formula, symmetry, theory, remark, highest zone-center phonon [cm-1]
HoCsSiS4, P212121, r²SCAN+rVV10, without LO-TO splitting, 572
MnCuSbS4, Imma, r²SCAN, without LO-TO splitting, 339
OsLi3H7, Cm, r²SCAN, has imaginary modes; without LO-TO splitting, 2182
MnSO4·H2O, C2/c, r²SCAN+U, without LO-TO splitting, 3355